DFT results

When Sr4Ir3C5 [C2/m] is calculated with DFT (r2SCAN), the elastic constant C$_{44}$ is 33.0 GPa, the elastic constant C$_{55}$ is 63.8 GPa, the elastic constant C$_{66}$ is 14.9 GPa, the elastic constant C$_{15}$ is -14.7 GPa, the elastic constant C$_{25}$ is -2.2 GPa and the elastic constant C$_{35}$ is -18.1 GPa.

When YPd$_{2}$Ge$_{2}$ [I4/mmm] is calculated with DFT (r2SCAN), the occupation n_4p per Ge atom is 3.0 and the normalized first moment of the occupied Ge 4p projected density of states about E$_{F}$ is -3.56 eV.

When Sc$_{5}$O$_{6}$ [C2/m] is calculated with DFT (r2SCAN), the interband part of Im ε(ω) at a photon energy of 3 eV is 0.56 and the interband part of Im ε(ω) at a photon energy of 5 eV is 0.05.

We ran DFT (r2SCAN) on Ca$_{3}$Cu$_{2}$Ga$_{4}$ [C2/m] and found that its compression modulus is 52 GPa.

When Ti4Ni2O [Fd-3m] is calculated with DFT (r2SCAN), the free-carrier plasma frequency is 1.77 eV, the RMS Fermi velocity is 1.51 ×10⁵ m/s, the λ × ρ$_{0}$ is 28.0 ×10⁻¹⁶ Ω m² and the degree of spin polarization of the current is 24 %.

We ran DFT (r2SCAN) on YInO3 [P63/mmc] and found that its occupation n_4d per Y atom is 1.1, its centre of gravity of the occupied Y 4d states with respect to the top of the valence band is -2.07 eV, its occupation n_5s per In atom is 0.6, its centre of gravity of the occupied In 5s states with respect to the top of the valence band is -4.60 eV, its occupation n_5p per In atom is 0.8 and its centre of gravity of the occupied In 5p states with respect to the top of the valence band is -2.78 eV.

When HfNb$_{11}$ [Cmmm] is calculated with DFT (r2SCAN), the interband part of Im ε(ω) at a photon energy of 3 eV is 18 and the interband part of Im ε(ω) at a photon energy of 5 eV is 18.

We ran DFT (r2SCAN) on α-cristobalite germanium dioxide [P4$_{1}$2$_{1}$2] and found that its elastic constant C$_{11}$ is 48.5 GPa, its elastic constant C$_{12}$ is 2.7 GPa, its elastic constant C$_{13}$ is 9.7 GPa, its elastic constant C$_{33}$ is 43.2 GPa, its elastic constant C$_{44}$ is 46.7 GPa and its elastic constant C$_{66}$ is 12.9 GPa.